Calculated properties

single Nb atom adsorbed on Rh(110) by transition-state theory on r2SCAN+rVV10 with PBEsol's prefactor (remark: this method missed its lab check on barriers; the adatom is metastable, as it's lower once it enters or rearranges the surface; the slab's magnetism may be an artefact) → site-to-site jump frequency per path along the second-easiest direction at 25 °C 1.1e-18 s⁻¹, site-to-site jump frequency per path along the second-easiest direction at 100 °C 1.2e-12 s⁻¹, site-to-site jump frequency per path along the second-easiest direction at 250 °C 9.4e-06 s⁻¹, site-to-site jump frequency per path along the second-easiest direction at 400 °C 0.062 s⁻¹
lone S ad-atom directly on GaN(10-10), with no layer in between by transition-state theory on HSE06//r2SCAN+rVV10 with r2SCAN+rVV10's prefactor (remark: the same calculation in r2SCAN+rVV10 missed its lab check on barriers; assumes that the spin changes freely along the path) → site-to-site jump frequency per path along the second-easiest direction at 25 °C 1.4e-13 s⁻¹, site-to-site jump frequency per path along the second-easiest direction at 100 °C 2.7e-08 s⁻¹, site-to-site jump frequency per path along the second-easiest direction at 250 °C 0.027 s⁻¹, site-to-site jump frequency per path along the second-easiest direction at 400 °C 59 s⁻¹
lone Ge adatom on bare wurtzite ZnO(10-10) by transition-state theory on rev-vdW-DF2 with r2SCAN+rVV10's prefactor (remark: the same calculation in r2SCAN+rVV10 missed its lab check on barriers; the adatom is metastable, as it's lower once it enters or rearranges the surface) → site-to-site jump frequency per path along the second-easiest direction at 25 °C 8.1e-13 s⁻¹, site-to-site jump frequency per path along the second-easiest direction at 100 °C 6.4e-08 s⁻¹, site-to-site jump frequency per path along the second-easiest direction at 250 °C 0.025 s⁻¹, site-to-site jump frequency per path along the second-easiest direction at 400 °C 31 s⁻¹
a single Al adatom on W(211) by transition-state theory on RPBE with PBEsol's prefactor (remark: the same calculation in r2SCAN+rVV10 missed its lab check on barriers) → site-to-site jump frequency per path along the second-easiest direction at 25 °C 2e-14 s⁻¹, site-to-site jump frequency per path along the second-easiest direction at 100 °C 4.3e-09 s⁻¹, site-to-site jump frequency per path along the second-easiest direction at 250 °C 0.0053 s⁻¹, site-to-site jump frequency per path along the second-easiest direction at 400 °C 13 s⁻¹
lone Pd ad-atom directly on GaAs(110), with no layer in between by transition-state theory on rev-vdW-DF2 with r2SCAN+rVV10's prefactor (remark: the same calculation in r2SCAN+rVV10 missed its lab check on barriers; it lies within the top layers, so is no ordinary adatom; the saddle lies beneath the surface) → site-to-site jump frequency per path along the second-easiest direction at 25 °C 6.9e-06 s⁻¹, site-to-site jump frequency per path along the second-easiest direction at 100 °C 0.020 s⁻¹, site-to-site jump frequency per path along the second-easiest direction at 250 °C 180 s⁻¹, site-to-site jump frequency per path along the second-easiest direction at 400 °C 29000 s⁻¹
single Co adatom on bare rutile TiO2(110) by transition-state theory on HSE06//r2SCAN+rVV10 with r2SCAN+rVV10's prefactor (remark: the same calculation in r2SCAN+rVV10 missed its lab check on barriers; the adatom is metastable, as it's lower once it enters or rearranges the surface; the program warned about an electronic state; may depend on the cell and k-mesh; assumes that the spin changes freely along the path; depends on the slab's thickness) → site-to-site jump frequency per path along the second-easiest direction at 25 °C 3.6e-06 s⁻¹, site-to-site jump frequency per path along the second-easiest direction at 100 °C 0.018 s⁻¹, site-to-site jump frequency per path along the second-easiest direction at 250 °C 290 s⁻¹, site-to-site jump frequency per path along the second-easiest direction at 400 °C 62000 s⁻¹
lone Zn ad-atom directly on InP(110), with no layer in between by transition-state theory on HSE06//r2SCAN+rVV10 with r2SCAN+rVV10's prefactor (remark: the same calculation in r2SCAN+rVV10 missed its lab check on barriers; the adatom is metastable, as it's lower once it enters or rearranges the surface) → site-to-site jump frequency per path along the second-easiest direction at 25 °C 170 s⁻¹, site-to-site jump frequency per path along the second-easiest direction at 100 °C 33000 s⁻¹, site-to-site jump frequency per path along the second-easiest direction at 250 °C 1.3e+07 s⁻¹, site-to-site jump frequency per path along the second-easiest direction at 400 °C 3.8e+08 s⁻¹
a single Fe adatom on bare NiSi(010), in the setting Pnma, whose b is the shortest axis by transition-state theory on rev-vdW-DF2 with r2SCAN+rVV10's prefactor (remark: the same calculation in r2SCAN+rVV10 missed its lab check on barriers; probably depends on the cell's size; functionals disagree on its spin; the thin slab distorts; the surface is metastable, as it has a lower form) → site-to-site jump frequency per path along the second-easiest direction at 25 °C 1.8e-20 s⁻¹, site-to-site jump frequency per path along the second-easiest direction at 100 °C 6.4e-14 s⁻¹, site-to-site jump frequency per path along the second-easiest direction at 250 °C 1.9e-06 s⁻¹, site-to-site jump frequency per path along the second-easiest direction at 400 °C 0.026 s⁻¹